Calculated properties

compound  space group  system  method  work function [eV]
V2WSi2  -  (100)-oriented slab, with a thickness of about 10 Å, orientation given in the ordered crystal's own axes  r2SCAN  4.70
Zr2S3  C2/m  (010) surface, 5.4 Å film  BEEF-vdW  4.70
Nb3Ru  -  (010)-oriented slab, ~9 Å thick ({110} of the parent cubic lattice)  SG4  4.41
(1 1 1)-oriented L12 MgPt3 surface  -  9.0 Å thick film  PBEsol  4.92
Ti3Cu2  I4/mmm  (101) surface, 12.0 Å film  HSEsol  3.66
(10-11)-oriented ScCo6Ge6 surface  P6/mmm, hexagonal  7.5 Å thick film  r2SCAN  4.95
(10-11)-oriented SrOs2O6 surface  P-31m, trigonal  13.6 Å thick film  vdW-DF3-opt2  4.51
MgAg2Cu  -  (100)-oriented slab, ~10 Å thick ({110} of the parent tetragonal lattice), outermost Ag replaced by Cd  HSE06  3.94